Simulation summary

A native germanium interstitial in diamond-cubic Ge in No. 227 (at the measured lattice, charge 0, atom: Ge with 5 Ge at 2.44 to 2.62 Å, bonded to the defect's own Ge) was studied in HSE06 ΔSCF on r²SCAN geometries (remark: such values missed their lab check; one k-point can split like atoms by about 0.3 eV), where its Ge 2p binding energy shift with respect to the pristine bulk equals 0.10 eV.